compound, theory, remark, thermal conductivity at 600 K from Allen-Feldman theory [W/mK]
"a-Ge–Te–Se (10 at.% Ge, 77 at.% Te and 13 at.% Se)", r2SCAN+rVV10, a learned potential made the glass; this method failed its lab check; its conductivities tend to be low, 0.127